rhombohedral RaTcF6 (R-3m) | DFT-HSE06 | calculated band gap 4.30 eV
triclinic La6SnO12 (P-1) | DFT-r2SCAN | mean Bader charge (La) 2.14 e | mean Bader charge (Sn) 2.53 e | mean Bader charge (O) -1.28 e
orthorhombic CaIrGe (Pnma) | DFT-r2SCAN | calculated band gap 0.00 eV
cubic Ba3SbO (Pm-3m) | r2SCAN+rVV10 | reflectance (450 nm) 31 % | reflectance (550 nm) 22 % | reflectance (633 nm) 11 % | reflectance (650 nm) 10 %
tetragonal ZnPtTaO6 (P42nm) | DFT-r2SCAN | sizes of spin moments (with spin-orbit coupling, Pt) 0.15 μB | net spin moment (with spin-orbit coupling) 0.52 μB per formula unit
tetragonal Cs4AmO5 (I4) | r2SCAN shifted to the HSE06 gap | refractive index at 589 nm (across c) 2.02 | refractive index at 589 nm (along c) 1.83
monoclinic PbEu(OH)2Br2 (Cm) | DFT-r2SCAN | electrons per atom (filled shells, Br 4p) 5.4 | band centre from the valence band top (filled shells, Br 4p) -4.84 eV
monoclinic AgIn6Ga3 (P21/c) | DFT-r2SCAN | energy of formation 0.03 eV per atom
orthorhombic C3H8CoN2O6 (P212121) | DFT-HSE06 | sizes of the largest moments within atomic spheres (Co) 2.63 μB
La12ScMg3 (P4/mmm) | DFT-r2SCAN | log moment slope with log volume 5.03 | hydrostatic bulk modulus 26.9 GPa
cubic Ca3Rh4Si4 (I-43m) | DFT-r2SCAN | colour CIELAB (L*) 71 | colour CIELAB (a*) -2 | colour CIELAB (b*) 0.00 | colour CIELAB (C*) 2
BaAgAs2 (Cmcm) | r2SCAN+rVV10 | interband ε2 (0.5 eV) 26 | interband ε2 (0.75 eV) 13 | interband ε2 (1 eV) 5.8 | interband ε2 (1.25 eV) 4.8 | interband ε2 (1.5 eV) 4.5 | interband ε2 (2 eV) 5.0